First-principles data

We ran SG4 on Y2Fe2CSi2 (C2/m) and found that its density of states within about 0.4 eV of the Fermi level is 0.490 states/eV per atom.
When a neutral S-on-Te antisite in MgZn5S5Te (P3m1) (48-atom cell, from the pure elements) is calculated with r²SCAN+D4, the formation energy is -1.49 eV.
We ran BEEF-vdW on tetragonal La₄Pt₄Sr (I4/m) (remark: doubtful: it includes the strain energy of another functional's geometry) and found that its formation energy is -1.02 eV/atom.
We ran r2SCAN on a (100)-oriented surface of monoclinic AgCuLa (C2/m) (film 8.1 angstroms in thickness) and found that its surface energy is 1.17 J/m2.